First-principles data

Q: What does r²SCAN-D4//ωB97X-D3(BJ) give for the gas-phase ion-pair formation e⁻ + RhFCl → RhF⁺ + Cl⁻ + e⁻ (remark: not checked against measurements)?
A: The thermochemical reaction threshold ΔE(0 K) is 9.20 eV.

Task: estimate the r²SCAN ΔSCF on r²SCAN+rVV10 geometries result for a surface O atom (bonded to H and Al, and to W of the adsorbate; donating an H bond to O; 0.5 Å above the adsorbate-free surface's top heavy atom) beside intact adsorbed WF6 on hydroxylated α-Al2O3(0001) surface with 15.3 bridging OH groups per nm² (areal coverage of 0.73 per square nanometer) (remark: its lab check passed, but had no case like this; a bond of the surface opens).
Answer: EB(O 1s) (adsorbate-free surface E_vac = 0, calibrated to one experimental line) 536.55 eV, XPS chemical shift of O 1s from the substrate component 2.31 eV, O 1s core-level shift excluding final-state screening, relative to the same line of the substrate 2.45 eV and O 1s core-level shift from the substrate line (final-state part only) -0.14 eV

Task: estimate the DFT (LDA) result for magnesium-doped HfO2 in the polar Pca2_1 phase, Mg on 3.12% of cation sites with compensating V_O on 1.56% of O sites (εxx = εyy = 0% referred to the polar phase's (111) plane, this phase's own lowest-energy orientation, one SQS realization, Hf31MgO63) (remark: not checked against measurements).
Answer: calculated band gap (counting any defect levels) 3.7 eV

Q: What does rev-vdW-DF2 on r²SCAN+rVV10 geometries give for one N2 molecule in Si32P4O74 model of phosphosilicate glass with one phosphorus atom per eight silicon atoms (remark: not checked against measurements; the glass is a bond-switching model)?
A: The median permeation activation energy EP (5 cells, maximum along the most favorable pathway through the glass, measured from the free gas) is 0.98 eV and the activation energy for diffusion, from the most stable site to the top of the easiest path through the glass (median of 5 cells) is 1.23 eV.